- acid–base equilibrium C$_{8}$H$_{5}$O$_{4}$⁻ ⇌ H⁺ + C$_{8}$H$_{4}$O$_{4}$²⁻ in aqueous medium, ligand, in any protonation state: phthalate: ωB97M-V/SMD//B3LYP-D4 with 12 explicit outer waters (remark: the method's mean absolute error on like measurements is 1.1 log units) pKa at 25 °C 3.5, standard Gibbs energy of reaction at 25 °C 20.3 kJ/mol